Computed values

r2SCAN+rVV10 predicts that GaInZnSe3S [P1] has a mean atoms-in-molecules (AIM) charge on Zn of 0.84 e, a mean atoms-in-molecules (AIM) charge on In of 1.19 e, a mean atoms-in-molecules (AIM) charge on Ga of 1.13 e, a mean atoms-in-molecules (AIM) charge on Se of -0.75 e and a mean atoms-in-molecules (AIM) charge on S of -0.91 e.